Simulation summary

Crystal  Space group  Method  Softest optical mode frequency at q = 0 (negative if unstable) [cm-1]
FeLuNO  #123  PET-OMat-S (machine-learned potential)  126.5
Ca2CdAsBi  Cmc21  MACE-MPA-0 (machine-learned potential)  36.57